First-principles data

Task: estimate the r²SCAN+rVV10 with HSE06 band edges result for InSe monolayer contacted by As(01-12) (remark: this method failed a lab check: a barrier's change between two contacts, against spectra).
Answer: electron barrier 0.406 eV and hole barrier 2.006 eV

Q: What does r²SCAN+rVV10 with HSE06 band edges give for Pt3Te4(0001) (R-3m) on a MgB7(001) (Imma) substrate (remark: this method failed a lab check: a barrier's change between two metals on one substrate)?
A: The electron barrier is 0.52 eV and the hole barrier is 1.63 eV.

Q: What does r²SCAN+rVV10 with HSE06 band edges give for W(110) in contact with Sr-terminated orthorhombic perovskite-type SrHfO3(010)?
A: The electron barrier is 1.54 eV.

Q: What does r²SCAN with HSE06 band edges give for V5Si3 on AlGaAs2(001) (remark: this method failed its lab check)?
A: The electron barrier is 0.82 eV and the hole barrier is 0.92 eV.

Q: What does r²SCAN with HSE06 band edges give for Ni2In deposited on 4H-SiC(0001) (remark: this method failed its lab check)?
A: The electron barrier is 1.42 eV and the hole barrier is 1.72 eV.

Task: estimate the r²SCAN with HSE06 band edges result for V3Si deposited on Si(111), with Ca segregated at the interface (remark: this method failed its lab check).
Answer: electron barrier 0.26 eV and hole barrier 0.86 eV

Task: estimate the r²SCAN with HSE06 band edges result for Zn on CdS(10-10) (remark: this method failed a lab check: a barrier's change between two contacts on one III–V crystal; this method failed a lab check: a barrier's change between two nitrides or other such compounds on Si or Ge).
Answer: electron barrier 0.25 eV and hole barrier 1.92 eV

Q: What does r²SCAN+rVV10 with HSE06 band edges give for Ga(010) in contact with SiO2(100) (rutile type)?
A: The electron barrier is 2.40 eV.

Task: estimate the r²SCAN with hybrid band edges result for a film of a-Si0.7Ta0.3O1.31N0.56 on GaN (remark: a learned potential made the glass; this method failed a lab check: barrier for electrons).
Answer: electron barrier 1.927 eV

Task: estimate the r²SCAN with HSE06 band edges result for ScSi deposited on diamond(001) (remark: this method failed its lab check).
Answer: electron barrier 3.83 eV and hole barrier 1.47 eV

Q: What does r²SCAN with HSE06 band edges give for Zr3Au deposited on 4H-SiC(0001) (remark: this method failed its lab check)?
A: The electron barrier is 1.13 eV and the hole barrier is 2.01 eV.

Q: What does r²SCAN+rVV10 with HSE06 band edges give for HoHg(110) (Pm-3m) on an ErNiSb(110) (F-43m) substrate (remark: this method failed a lab check: a barrier's change between two metals on one substrate; 4f levels left out)?
A: The electron barrier is 0.13 eV and the hole barrier is 0.27 eV.